First-principles data

GeSSe3Zr (Cmc21), n-type carriers by r2SCAN + spin-orbit coupling (remark: The undoped crystal's own electrons and holes change the coefficient by 10 μV/K or more up to 10¹⁸ per cm³ at 900 K, and the second set's often at heavier doping and lower temperature too. Those values hang on the gap, and on giving electrons and holes the same relaxation time. r2SCAN usually makes a gap too narrow. HSE06 gives these bands a gap of 1.24 eV) => S (900 K, doping 1e+18 cm⁻³) -400 μV/K, S (900 K, doping 1e+19 cm⁻³) -485 μV/K, S (900 K, doping 1e+20 cm⁻³) -294 μV/K, S (900 K, doping 1e+21 cm⁻³) -107 μV/K
CdSe2Zn (Pmn21) by r2SCAN + spin-orbit coupling => intrinsic σ/τ along the a axis at 900 K 0.0016 ×10¹⁸ per Ω m s, intrinsic b-axis conductivity per unit relaxation time (σ_b/τ) at T = 900 K 0.0014 ×10¹⁸ per Ω m s, σ_cc/τ at zero doping and T = 900 K 0.0015 ×10¹⁸ per Ω m s
AlOF (Pnma) by DFT (r2SCAN) => vibrational Helmholtz free energy at 50 K 83 meV per atom, vibrational Helmholtz free energy at 100 K 82 meV per atom, vibrational Helmholtz free energy at 200 K 77 meV per atom, vibrational Helmholtz free energy at 298 K 66 meV per atom, vibrational Helmholtz free energy at 600 K -2 meV per atom, vibrational Helmholtz free energy at 1000 K -146 meV per atom
2H-BaNiO3 (P63/mmc) by r2SCAN+U => powder d_eff 0.00 pm/V, largest second-harmonic generation d coefficient for all-parallel polarisations 0.00 pm/V
6H-perovskite Ba3CaO9Sb2, p-type conduction by HSE06 + spin-orbit coupling (remark: The holes are so heavy that they may hop rather than move in bands, which the calculation assumes) => S (900 K, doping 1e+18 cm⁻³) 868 μV/K, S (900 K, doping 1e+19 cm⁻³) 670 μV/K, S (900 K, doping 1e+20 cm⁻³) 472 μV/K, S (900 K, doping 1e+21 cm⁻³) 276 μV/K
NASICON-type KO12P3Sn2, temperature: 600 K by DFT (r2SCAN) => cutoff frequency for 50% of the phonon heat transport in 100 nm grains 54 1/cm, cutoff frequency for 90% of the phonon heat transport in 100 nm grains 300 1/cm
2H-CuGaO2 (P63/mmc) by r2SCAN + spin-orbit coupling (remark: The undoped crystal's own electrons and holes change the coefficient by 10 μV/K or more up to 10¹⁸ per cm³ at 900 K, and the second set's often at heavier doping and lower temperature too. Those values hang on the gap, and on giving electrons and holes the same relaxation time. r2SCAN usually makes a gap too narrow. HSE06 gives these bands a gap of 2.44 eV) => intrinsic σ/τ along the a axis at 900 K 0.0067 ×10¹⁸ per Ω m s, σ_cc/τ at zero doping and T = 900 K 0.0081 ×10¹⁸ per Ω m s
Ge2Hf (Cmcm) by DFT (r2SCAN) => ω_p 3.9 eV, ⟨v_F²⟩^(1/2) 0.63 ×10⁶ m/s, N(E_F) for both spins 0.26 per eV per atom, λ 0.34, λ_tr 0.34, energy below which phonons contribute 50% of the transport coupling constant λ_tr 16 meV
Cd2GeP4Sn (I-4), p-type conduction by HSE06 + spin-orbit coupling => S (300 K, doping 1e+18 cm⁻³) 443 μV/K, S (300 K, doping 1e+19 cm⁻³) 265 μV/K, S (300 K, doping 1e+20 cm⁻³) 133 μV/K, S (300 K, doping 1e+21 cm⁻³) 49 μV/K
Ga2MnS4 (I-4), temperature: 300 K by DFT (r2SCAN) => frequency below which phonons contribute 50% of κ_L 49 1/cm, frequency below which phonons contribute 90% of κ_L 83 1/cm
BiHO6Se2 (Cc), p-type conduction by r2SCAN + spin-orbit coupling => S (900 K, doping 1e+18 cm⁻³) 815 μV/K, S (900 K, doping 1e+19 cm⁻³) 616 μV/K, S (900 K, doping 1e+20 cm⁻³) 418 μV/K, S (900 K, doping 1e+21 cm⁻³) 221 μV/K
Hf3IrO12Sr4 (P-1) by PBEsol+U => maximum polar-mode LO frequency ω_LO 711 1/cm